DFT results

Task: estimate the r2SCAN result for a (101) slab of MnCoB (Fmmm, No. 69).
Answer: work function φ 4.15 eV